Calculated properties

Within PBEsol, MoCo3 (space group No. 194) (in the unit cell of MoRh3) (remark: without LO-TO splitting) is found to have a maximum zone-center phonon frequency (no LO-TO splitting) of 159 1/cm.
RbK2H2F (space group I4/mmm) (+1.5% biaxial strain in the (001) plane) was studied in r2SCAN (remark: without LO-TO splitting), where its maximum zone-center phonon frequency (no LO-TO splitting) equals 771 1/cm.